Formula	Space group	Theory	Remark	Result
Al2TaNbO8	P2	r²SCAN	-	mean distance from Al to its 6 nearest neighbours 1.914 Å
Sr3PtAlIn2Sn2	Amm2	r²SCAN	-	mean distance from Al to its 6 nearest neighbours 2.915 Å
YMn3Al2Ga2O12	C2/m	HSE	not the ground state	mean distance from Al to its 6 nearest neighbours 1.905 Å; mean distance from Ga to its 6 nearest neighbours 1.959 Å